{"formula": "adsorbed SiBrCH3 on Si-terminated tetragonal WSi2(112)", "xc": "RPBE//rev-vdW-DF2", "remark": "the same calculation in rev-vdW-DF2 missed its lab check", "formation energy w.r.t. CH4(g) + SiH4(g) + HBr(g) + H2(g) [eV]": -0.61}
{"formula": "isolated Ir adatom on strained Co(0001) (in-plane ε_xx = ε_yy = −1.5%)", "xc": "transition-state theory on r²SCAN+rVV10 with RPBE's prefactor", "remark": "not checked against measurements; only a scale, as the barrier is under 3 kT", "single-path hopping rate in the most favourable direction at 25 °C [s⁻¹]": 4.3e+11, "single-path hopping rate in the most favourable direction at 100 °C [s⁻¹]": 5.8e+11, "single-path hopping rate in the most favourable direction at 250 °C [s⁻¹]": 8e+11, "single-path hopping rate in the most favourable direction at 400 °C [s⁻¹]": 9.7e+11}
{"formula": "CH2CHC(C)O* + O* → CHCHC(C)O* + OH* on Ru(10-15)", "xc": "harmonic transition-state theory on rev-vdW-DF2", "remark": "this method missed its lab check on barriers", "log10 of the site-normalized forward rate constant in s⁻¹ at unit coverages, 200 °C": -4.3, "log10 of the site-normalized forward rate constant in s⁻¹ at unit coverages, 300 °C": -1.3, "log10 of the site-normalized forward rate constant in s⁻¹ at unit coverages, 400 °C": 0.8, "log10(k_rev/s⁻¹) at 300 °C, per site at unit coverages": 2.0}
{"formula": "dehydrated a-SiO2 surface carrying free OH groups (1.4 per nm²) alongside strained, exposed Si atoms", "case": "C atom (in C2H5; bonded to 3 H and C) of reacted AlEt3 (split into C4H10Al (on O) and C2H5 (on Si)), at a coverage of 0.69/nm²", "xc": "HSE06 ΔSCF on r²SCAN+rVV10 geometries", "remark": "not checked against measurements; one small patch, and a learned potential made the glass; the surface is metastable, as it has a lower form; other products may be lower", "C 1s XPS chemical shift vs. C bonded to 3 H and one C in gaseous triethylaluminium [eV]": 0.31}
{"formula": "atomic N adsorbed on amorphous Si3N4 with 4.3 NH2 and 4.3 NH per nm²", "case": "surface coverage 0.86 /nm²", "xc": "r²SCAN+rVV10", "remark": "one small patch, and a learned potential made the glass; the surface is metastable, as it has a lower form; a bond of the surface opens", "net charge of the adsorbed species by Bader partitioning [e]": -0.95, "VL shift upon adsorption [eV]": 0.25, "absolute Hirshfeld spin moment of the adsorbate [Bohr magnetons]": 0.54}
{"formula": "bare (110)-oriented molybdenum surface", "case": "Cl atom (bonded to 3 Mo of the surface; one of 2 alike) of reacted Cl2 (split into 2 × Cl (on Mo)), at a coverage of 0.89/nm²", "xc": "PBEsol ΔSCF on r²SCAN+rVV10 geometries", "remark": "other products may be lower", "Cl 2p3/2 BE (vs. E_F, one-point calibration to experiment) [eV]": 199.49}
{"formula": "amorphous MoO3 with 4.1 OH per nm² (a model of molybdenum's native oxide), carrying the product of O-H* + MoO2Cl2 → O-MoO2Cl* + HCl", "case": "reaction MoO2Cl* + H2 → MoHO2* + HCl, 1.46 nm² cell", "xc": "ωB97M-V//r²SCAN+rVV10", "remark": "not checked against measurements; an approximate top, which may be no true saddle; one patch of a glass that a learned potential made; the precursor's own reaction is doubtful", "transition-state level, with the zero of energy at the separated reactants [eV]": 1.30}
{"formula": "monoclinic HfO2", "sg": "P21/c", "case": "F substitutional on O, at the 4e position, surrounded by 3 hafnium and 1 oxygen atoms averaging 2.19 Å away", "xc": "HSE06", "remark": "a charge may not be stable; the host's gap may be too narrow; this method missed its lab check", "trap level E_t − E_v (0/+) [eV]": 5.50, "trap depth E_c − E_t (0/+) [eV]": 0.18, "trap level E_t − E_v (-/0) [eV]": 5.63, "trap depth E_c − E_t (-/0) [eV]": 0.06}
{"formula": "H-saturated Si(100)-2×1 (two H per dimer, one on each Si)", "case": "band of the bend of SiH bonded to three Si (2 modes per cell) at the reacting site after the step Si-H* + MoO2Cl2 → Si-MoO2Cl* + HCl, cell covering 1.2 square nanometres", "xc": "r²SCAN+rVV10", "remark": "the product may have lower forms", "position of the band's lowest-lying mode in the harmonic approximation [cm⁻¹]": 611, "ν̃_harm of the band's highest-wavenumber component [cm⁻¹]": 632}
{"formula": "self-diffusion in the rhodium crystal lattice", "xc": "r²SCAN", "remark": "this method missed its lab check", "activation energy of diffusion, E_a, with any defect formation energy included [eV]": 3.70}
{"formula": "amorphous InGaZnO_x (In/Ga/Zn molar ratio 5/1/3)", "case": "O atom (bonded to 2 In, 1 Ga and 1 Zn; 3.37 Å from the defect) at interstitial H (charge -1; as H on metal; nearest metals In at 2.0 Å, In at 2.1 Å, In at 2.3 Å, Zn at 2.8 Å and Ga at 3.4 Å)", "xc": "HSE06 on r²SCAN geometries", "remark": "such values missed their lab check; a learned potential made the glass; usually not the lowest form at this charge", "nuclear quadrupole coupling constant C_Q of ¹⁷O [MHz]": 3.22}
{"formula": "bcc W(110)/C/bcc W(110) junction with 7 C atoms per nm²", "case": "lower layer first, close-packed rows parallel", "xc": "r²SCAN", "remark": "an idealized interface", "σ_Bader(C) [e/nm²]": -11.7}
{"formula": "the reaction CH2NH2* → CHNH2* + H* on Si-terminated CoSi2(111)", "xc": "harmonic transition-state theory on r²SCAN+rVV10//rev-vdW-DF2", "remark": "the same calculation in rev-vdW-DF2 missed its lab check on barriers", "log10(k_f/s⁻¹) at 200 °C": 9.7, "log10(k_f/s⁻¹) at 300 °C": 10.5, "log10(k_f/s⁻¹) at 400 °C": 11.1, "log10(k_rev/s⁻¹) at 300 °C, per site at unit coverages": 10.2}
{"formula": "gaseous HfCl4(AsH3)⁺", "case": "doublet, cation of: (arsine)tetrachlorohafnium", "xc": "ωB97X-D3(BJ)", "most positive spin population of an individual chlorine atom from Hirshfeld analysis": 0.10, "Hirshfeld spin population on the arsine ligand": 0.68}
{"formula": "reaction Ti(N(CH3)2)3(Cp)* → Ti(cyclo[CCHCHCHCH])(N(CH3)2)3* + H* on Si-terminated TiSi(210) (axes b < c < a)", "xc": "harmonic transition-state theory on RPBE//rev-vdW-DF2", "remark": "the barrier may be too low, as DFT didn't follow the whole path; the reactant is unbound in this method, so this means little", "log10(k_f/s⁻¹) at 200 °C": 0.2, "log10(k_f/s⁻¹) at 300 °C": 2.3, "log10(k_f/s⁻¹) at 400 °C": 3.9}
{"formula": "barium-doped ZrO2, antipolar orthorhombic phase (Pbca), 3.12% of cation sites doped, 1.56% of oxygen sites vacant as compensation", "case": "film constrained in plane to the (111) net of the polar phase, biaxially strained by -1%, own lowest-energy orientation, alloy modeled by one Zr31BaO63 SQS", "xc": "r²SCAN+rVV10", "remark": "not checked against measurements", "min(a_pc, b_pc, c_pc) [Å]": 5.028, "second-longest pseudocubic lattice parameter [Å]": 5.101, "pseudocubic long-axis length [Å]": 5.265}